First-principles data

CuSc2O4 [P4/ncc, no. 130] / PBEsol (remark: not the ground state) / mean atomic volume: 11.0 A^3/atom
Zn3Mg2S4Te [R3m, no. 160] / r2SCAN / formation energy per atom: -1.06 eV/atom
PtSi [Cmcm] / HSE06 / density of states N(E) averaged over approximately EF ± 0.2 eV: 0.242 states/eV per atom / average Fermi velocity: 5.870 10⁵ m/s
NiMgO2 [I41/amd, no. 141], +2% equibiaxial strain in (001), other strain components zero / HSE06 (remark: not the ground state) / net spin moment: 0.50 μB per atom
Li3TaS3Te [R3m] / LDA / K0: 11 GPa
Rh2MgCa2 [Immm, no. 71] / r2SCAN / density of states N(E) averaged over approximately EF ± 0.2 eV: 0.441 states/eV per atom
Li2ZnGeSe4 [I-42m] / r2SCAN (remark: without LO-TO splitting) / maximum zone-center phonon frequency (no LO-TO splitting): 372 cm⁻¹
YIn2GaN4 [P3m1] / PBEsol / θD from the mean sound velocity: 358.7 K